Experimentally, BN (P63/mmc) has a cohesive energy of 6.6 eV per atom (hexagonal).
Q: What does diffusion Monte Carlo on cohesion (with LDA's fixed nodes) give for BN in P63/mmc?
A: The cohesive energy by diffusion Monte Carlo is 6.80 eV per atom.

When AlN (P63mc) is measured, the cohesive energy is 5.76 eV per atom (heats of formation).
Q: What does diffusion Monte Carlo on cohesion (with LDA's fixed nodes) give for rock-salt AlN?
A: The cohesive energy by diffusion Monte Carlo is 5.62 eV per atom.

Task: estimate the diffusion Monte Carlo on cohesion (with LDA's fixed nodes) result for orthorhombic BeSiN2 in Pna21.
Answer: cohesive energy by diffusion Monte Carlo 5.87 eV per atom

Q: What does diffusion Monte Carlo on cohesion (with LDA's fixed nodes) give for AsCa$_{3}$P in Pnma?
A: The cohesive energy by diffusion Monte Carlo is 3.63 eV per atom.

Q: What does diffusion Monte Carlo on cohesion (with LDA's fixed nodes) give for BaBe$_{2}$N$_{2}$ in I4/mcm?
A: The cohesive energy by diffusion Monte Carlo is 4.76 eV per atom.

In the lab, MgO (Fm-3m) shows a cohesive energy of 1013 kJ/mol (sum over several changes of state).
Task: estimate the diffusion Monte Carlo on cohesion (with LDA's fixed nodes) result for MgO.
Answer: cohesive energy by diffusion Monte Carlo 5.13 eV per atom

Q: What does diffusion Monte Carlo on cohesion (with LDA's fixed nodes) give for AsBePSi in Cc?
A: The cohesive energy by diffusion Monte Carlo is 3.94 eV per atom.

Task: estimate the diffusion Monte Carlo on cohesion (with LDA's fixed nodes) result for AlB$_{3}$C$_{3}$ in Pnma.
Answer: cohesive energy by diffusion Monte Carlo 6.37 eV per atom

Task: estimate the diffusion Monte Carlo on cohesion (with LDA's fixed nodes) result for Br$_{6}$CCs$_{7}$N in P1.
Answer: cohesive energy by diffusion Monte Carlo 3.46 eV per atom

Q: What does diffusion Monte Carlo on cohesion (with LDA's fixed nodes) give for B13As3 in P1?
A: The cohesive energy by diffusion Monte Carlo is 5.59 eV per atom.

Experiment gives F2Sr (Fm-3m) a cohesive energy of 1534 kJ/mol (atomization energy of the solid, per formula unit).
Q: What does diffusion Monte Carlo on cohesion (with LDA's fixed nodes) give for cubic F$_{2}$Sr in Fm$\bar{3}$m?
A: The cohesive energy by diffusion Monte Carlo is 5.38 eV per atom.

Q: What does diffusion Monte Carlo on cohesion (with LDA's fixed nodes) give for Be$_{6}$C$_{4}$Si in P$\bar{4}$m2?
A: The cohesive energy by diffusion Monte Carlo is 5.20 eV per atom.